Mo(acac)3 adsorbed on Mo(110) precovered with 6.8 O per nm², 1.75 nm² cell, acac: acetylacetonate by rev-vdW-DF2 => shortest bond from adsorbate Mo to surface Mo 2.60 angstrom, shortest C–Mo bond length between adsorbate and surface 2.32 angstrom, shortest O–Mo bond length between adsorbate and surface 2.08 angstrom, longest intra-adsorbate C-C bond length 1.52 angstrom, length of the longest C-O bond within the adsorbed species 1.42 angstrom, length of the longest Mo-O bond within the adsorbed species 2.26 angstrom